Calculated properties

Within GGA-PBE, LaSeI in Pnma, No. 62 is found to have a magnetization M of 0.00 μB per atom.
Ni₃RhGa₄ in R3, No. 146 was studied in r²SCAN, where its magnetization M equals 0.00 μB per atom.
Within r2SCAN+rVV10, K2AgFeI6 in P21/c is found to have a max. atomic moment of 3.81 Bohr magnetons, a μ_0M_s of 0.00 T and a ferromagnetic stabilization energy relative to the lowest competing magnetic order of -48 meV per magnetic atom.
Within GGA-PBE, Fe₃Co₄Al in Im-3m, No. 229 is found to have an average volume per atom of 11.6 A^3/atom.